Calculated properties

formula & space group & method & result \\
\hline
In2 Mg1 Rh3 & P4/mmm & r2SCAN & average QTAIM atomic volume of Mg 5.3 Å3; average QTAIM atomic volume of Rh 20.1 Å3; average QTAIM atomic volume of In 14.8 Å3 \\
Co2 Ga1 Y6 & Immm & r2SCAN & density of states at the Fermi level 0.65 per eV per atom \\
Pd1 Ti1 Zn6 & Amm2 & r2SCAN & B_0 114 GPa \\
Cs3 F6 W1 & P4/mnc & r2SCAN+U & V/N 22 Å³ per atom \\
Al4 Ir1 Rh1 Y2 & Amm2 & r2SCAN & elastic constant C11 148 GPa; elastic constant C12 97.8 GPa; elastic constant C13 59.5 GPa; elastic constant C22 188 GPa; elastic constant C23 70.9 GPa; elastic constant C33 122 GPa \\
C10H8O3 & P-1 & r2SCAN+rVV10 & electron DOS mass m_de 6.7 mₑ; CB effective density of states at 300 K 4.4e+20 cm^-3; gap to the next-higher conduction band 0.49 eV; hole effective mass m_h* 6.9 mₑ; density of states effective mass of holes 6.3 mₑ; effective density of states in the valence band at 300 K 4e+20 cm^-3 \\
Mg1 O10 V4 & Pm & r2SCAN+U & ΔH_f -2.5 eV atom⁻¹ \\
Br9 Mn2 Pb1 Rb3 & P-3m1 & r2SCAN+U+rVV10 shifted to the HSE06 gap & static refractive index n(0) 1.91; ε_∞ 3.64; n(589 nm) 1.97; birefringence in the long-wavelength limit 0.014; birefringence (λ = 589 nm) 0.015; Abbe's number 19 \\
O8 Rb1 Rh1 S2 & C2/m & r2SCAN & V/N 14 Å³ per atom \\
I6 In1 K2 V1 & R3 & r2SCAN+U+rVV10 & average net Bader charge per K atom 0.85 e; average net Bader charge per In atom 0.94 e; average net Bader charge per V atom 1.22 e; average net Bader charge per I atom -0.64 e \\
La1 Ni3 Pd2 & P6/mmm & r2SCAN & logarithmic derivative of the magnetic moment with respect to volume 1.55; incompressibility K 137 GPa \\
Pt9 Rh1 Sc2 & P4/mmm & r2SCAN & logarithmic derivative of the magnetic moment with respect to volume 2.55; incompressibility K 229 GPa \\